Computed values

crystal, space group, functional, result
D022 TaNi3, I4/mmm, DFT-r2SCAN, "electrons per atom (filled shells, Ta 5d) 4.1; band centre from the Fermi level (filled shells, Ta 5d) -3.44 eV; electrons per atom (filled shells, Ni 3d) 8.8; band centre from the Fermi level (filled shells, Ni 3d) -2.28 eV"
C8H6BrN, P-1, r2SCAN+rVV10 shifted to the HSE06 gap, onset of direct absorption at 1 per μm 4.53 eV; calculated onset above band gap 0.12 eV; onset of direct absorption at 10 per μm 4.56 eV; direct absorption at 589 nm 0.00 per μm; efficiency of an ideal solar cell 0.5 μm thick by direct absorption 0.0 %
TiWC, P21/c, DFT-r2SCAN, field gradient Vzz (Ti) -1.35 ×10²¹ V/m²; field gradient's asymmetry (Ti) 0.91; quadrupole coupling size (Ti) 8.06 MHz; highest NQR line (Ti) 1.57 MHz; field gradient Vzz (W) -10.5 ×10²¹ V/m²; field gradient's asymmetry (W) 0.46
ordered Ta0.25Nb0.75C, Cmmm, DFT-r2SCAN, plasma frequency 7.01 eV; rms Fermi velocity 7.98 ×10⁵ m/s; resistivity times mean free path 8.19 ×10⁻¹⁶ Ω m²; lowest plasma frequency 6.73 eV; highest plasma frequency 7.20 eV; resistivity times mean free path along best axis 7.86 ×10⁻¹⁶ Ω m²
Mg14HfZn, P-6m2, DFT-r2SCAN, states at the Fermi level per eV per atom of its element (Hf 5d) 1.96; states at the Fermi level per eV per atom of its element (Zn 3d) 0.003
Tl2MgF8, C2/m, DFT-r2SCAN, volume 13 Å³ per atom
Ni2MnPtO8, P2/m, r2SCAN+U, log moment slope with log volume 2.57; hydrostatic bulk modulus 135 GPa
Ca2ZnBiSb, Pmmn, r2SCAN+rVV10, energy above hull 10 meV/atom; cohesive energy 3.16 eV/atom; density 5.53 g/cm³; formation energy with spin-orbit coupling -0.853 eV/atom
Ca2(HF)2(AsF6)(HF2)2F, P4322, DFT-r2SCAN, "electrons per atom (filled shells, As 4s) 0.6; band centre from the valence band top (filled shells, As 4s) -8.87 eV; electrons per atom (filled shells, As 4p) 0.9; band centre from the valence band top (filled shells, As 4p) -5.13 eV; electrons per atom (filled shells, H 1s) 0.3; band centre from the valence band top (filled shells, H 1s) -4.89 eV"
Y8Si3Te4Se, R-3m, r2SCAN+rVV10, states at the Fermi level 0.27 per eV per atom
K2Sb2Te3Se, P1, r2SCAN+rVV10, mean Bader charge (K) 0.80 e; mean Bader charge (Sb) 0.67 e; mean Bader charge (Te) -0.69 e; mean Bader charge (Se) -0.88 e
NaCa2LaO4, P2/m, r2SCAN + SOC, valence spin splitting 0.00 meV; valence spin splitting coefficient α 0.00 eV Å; conduction spin splitting 0.00 meV; conduction spin splitting coefficient α 0.00 eV Å